Calculated properties

With r2SCAN+rVV10, we obtain for the tetragonal (P42/nmc) phase of HfO2 doped with Y on 6.25% of cation sites, with 1.56% of the O sites vacant for charge compensation (epitaxially strained to the (001) plane of the polar phase at +3% biaxial strain, in its own lowest-energy orientation, single Hf30Y2O63 SQS) (remark: the tetragonal cell is distorted, and is tetragonal only on average) a ⟨Z*⟩ of Y of 3.93 e, a ⟨Z*⟩ of Hf of 5.11 e and a ⟨Z*⟩ of O of -2.56 e.
With r2SCAN+rVV10, we obtain for polar orthorhombic (Pca21) ZrO2 with Y on 12.5% of the cation sites and F on 6.25% of the anion sites (stress-free, one quasi-random Zr28Y4O60F4 cell) a ⟨Z*⟩ of Y of 4.00 e, a ⟨Z*⟩ of Zr of 5.30 e, a ⟨Z*⟩ of O of -2.64 e and a ⟨Z*⟩ of F of -1.54 e.
With r2SCAN+rVV10, we obtain for polar orthorhombic (Pca21) HfO2 with Y on 6.25% of the cation sites, Sc on 6.25% of the cation sites and compensating vacancies on 3.12% of the O sites (stress-free, one quasi-random Hf28Y2Sc2O62 cell) a ⟨Z*⟩ of Y of 3.93 e, a ⟨Z*⟩ of Hf of 5.14 e, a ⟨Z*⟩ of Sc of 3.95 e and a ⟨Z*⟩ of O of -2.57 e.
With r2SCAN+rVV10, we obtain for polar orthorhombic (Pca21) ZrO2 with Y on 6.25% of the cation sites and compensating vacancies on 1.56% of the O sites ((001) film at -2% biaxial strain, one quasi-random Zr30Y2O63 cell) a ⟨Z*⟩ of Y of 4.01 e, a ⟨Z*⟩ of Zr of 5.35 e and a ⟨Z*⟩ of O of -2.67 e.